r2SCAN predicts that sodium lutetium fluoride (Na3LuF6) (space group Ia-3) has a formation energy of -3.52 eV/atom.
HSE06+D3 gives MgGeSb2I4 (space group P3m1) a volume of 32.8 Å³/atom.
a learned potential, quasi-harmonic to first order, on a structure that the potential relaxed and DFT didn't predicts that zirconium niobium lead arsenide (Zr3Nb2Pb3As) (space group P6_3/mcm) has a mean linear thermal expansion at 300 K by a learned potential of 9.3 10⁻⁶/K, a mean linear thermal expansion from 300 to 1000 K by a learned potential of 9.6 10⁻⁶/K, a mean Grüneisen parameter at 300 K by a learned potential of 1.84, a thermal pressure coefficient at 300 K by a learned potential of 3.55 MPa/K, a thermal expansion along a at 300 K by a learned potential of 8.3 10⁻⁶/K and a thermal expansion along b at 300 K by a learned potential of 8.3 10⁻⁶/K.
r²SCAN, from the elastic constants gives TaFeP (space group F-43m) a longitudinal sound speed of a polycrystal of 6.10 km/s, a shear sound speed of a polycrystal of 3.36 km/s and a Debye temperature from the elastic constants of 462 K.
PBE gives the Ti-Ta compound TiTa2 (space group P-3m1) a density of 12.67 g/cm³, an energy above competing phases of 43 meV/atom, a cohesive energy of 7.14 eV/atom and a states at Fermi level of 1.73 per eV per atom.
PBEsol predicts that Pd2B (space group P-3m1) has a magnetic moment of 0.00 μB/atom.
r2SCAN predicts that double perovskite Ba2MgTeO6 has a formation energy of -2.52 eV/atom.
r2SCAN gives scandium platinum silicide (Sc5Pt4Si6) (space group Immm) a calculated band gap of 0.00 eV.
r²SCAN+rVV10 gives AuSc2GeTe5 (space group P2/m) (NSP calculation) a density of 6.01 g/cm³ and a cohesive energy of 3.94 eV/atom.
DD-r²SCANH with spin-orbit coupling gives ThGeO4 (space group I41/a) a calculated band gap of 7.19 eV.
r2SCAN predicts that LaNi2Si2 (space group I4/mmm) has a phonon-limited resistivity at 300 K along the best direction in r2SCAN of 19.12 μΩ cm, a ratio of the highest to the lowest resistivity by direction in r2SCAN of 1.72, a phonon-limited resistivity at 77 K by Ziman's formula of 4.40 μΩ cm, a rise of the phonon-limited resistivity with temperature at 300 K in r2SCAN of 0.36 % per K, a Drude lifetime of the electrons at 300 K in r2SCAN of 8.6 fs and a plasma energy in r2SCAN of 4.64 eV.
anisotropic Eliashberg theory in PBEsol gives technetium palladium nitride (Tc2Pd4N) (space group P3m1) a superconducting temperature by anisotropic Eliashberg theory of 1.8 K.
HSE06 gives kesterite-type Cu2ZnSiSe4 a calculated band gap of 1.93 eV. Experiment gives Cu2ZnSiSe4 (wurtz-stannite, Pmn21) a band gap of 2.15 eV (indirect, E perpendicular to c, extrapolated to 0 K).
r2SCAN predicts that iridium sulfide (IrS2) (space group Pa-3) has a density of 9.10 g/cm³, an energy above competing phases of 117 meV/atom, a cohesive energy of 4.75 eV/atom and a states at Fermi level of 0.45 per eV per atom. As measured, IrS2 (Pnma) has a cohesive energy of 4.77 eV per atom. As measured, IrS2 (orthorhombic, Pnma) has a density of 8.43 g/cm³.
r2SCAN gives strontium calcium thallium germanide (Sr4CaTlGe2) (space group I4/mcm) (remark: the magnetic order is undecided) a largest atomic moment of 0.37 μB, a magnetisation of 0.00 T, a size of the spin polarisation at Fermi level of 0.0 % and a lead of parallel spins over the best other order of -2 meV per magnetic atom.
r2SCAN gives titanium tin oxide (TiSnO4) (space group Cmm2) (window: 120 400) a strongest Raman line between 120 and 400 cm⁻¹ of 139 cm⁻¹, a scattering efficiency of the strongest Raman line between 120 and 400 cm⁻¹ of 1636.3 10⁻⁹ per cm and steradian, a scattering efficiency of all the Raman lines between 120 and 400 cm⁻¹, longitudinal ones aside of 2714.5 10⁻⁹ per cm and steradian, a share of the strongest Raman line between 120 and 400 cm⁻¹ in the area of all above 50 cm⁻¹, longitudinal ones aside of 53 % and a highest vibration at Γ, without the longitudinal shift of 792 cm⁻¹.
r²SCAN+rVV10, from the Fermi surface gives titanium molybdenum silicide (Ti2Mo3Si3) (space group Cmcm) a mean plasma frequency of 3.22 eV.
PBE gives AcCuTl (space group P-6m2) a volume of 27.7 Å³/atom.
HSE06 gives In3Sn4P3S4 (space group P1) a calculated least direct gap of 1.47 eV.
HSE06 predicts that strontium magnesium zinc phosphide (SrMgZn4P4) (space group P-3m1) has a calculated least direct gap of 1.89 eV.
r2SCAN gives La2Ir3Al9 (space group Cmcm) a mean linear thermal expansion at 300 K in the full quasi-harmonic approximation by r2SCAN of 9.3 10⁻⁶/K and a share of the positive part of the expansion at 300 K that modes with a negative Grüneisen parameter cancel, by r2SCAN of 0.0 %.
r²SCAN+rVV10 gives BiCl2F (space group P2_1/m) a formation energy of -1.70 eV/atom.
r2SCAN gives lutetium beryllium fluoride (Lu6Be5F28) (space group I-4m2) an electronic permittivity of 1.99, a lowest optical vibration at Γ of -30 cm⁻¹ and a highest vibration at Γ, with the longitudinal shift of 938 cm⁻¹.
r2SCAN gives BeSiSb2 (space group P-4m2) a volume of 24.5 Å³/atom.
r2SCAN gives sodium lithium chromium oxide (NaLiCrO4) (space group Imma) an electronic permittivity of 3.18, a lowest optical vibration of 55 cm⁻¹, a highest vibration at Γ, with the longitudinal shift of 995 cm⁻¹ and a frequency of Li in step with its own copies of 263 cm⁻¹.
r²SCAN, for the best-conducting or the mean polarisation gives the Mg-Hg compound Mg5Hg3 (space group P6_3/mcm) an energy of the lowest plasmon for the best-conducting or the mean polarisation of 10.52 eV.
PBEsol, for the best-conducting or the mean polarisation predicts that BaZnGe3 (space group I-4m2) (wavelength: 800, thickness: 10) has an energy of the lowest plasmon for the best-conducting or the mean polarisation of 12.28 eV.
r2SCAN predicts that orthorhombic LaYO3 has a formation energy of -3.76 eV/atom.
r2SCAN gives tantalum tin boride (Ta6Sn2B) (space group P-62m) a density of 14.04 g/cm³, an energy above competing phases of 58 meV/atom, a cohesive energy of 6.86 eV/atom and a states at Fermi level of 0.44 per eV per atom.
HSE06 gives Re3BeAlSi4 (space group Cm) a formation energy of -0.55 eV/atom.
a calculation of effective masses (r²SCAN on HSE06's structure, without spin-orbit coupling) gives YSnSbO6 (space group P312) a distance from the holes' edge to the other spin's of 0.00 eV.
r²SCAN+rVV10, with polar phonons by Feynman's polaron predicts that BiI2Br (space group C2/m) has a mass of the electrons' large polaron of 0.778 mₑ.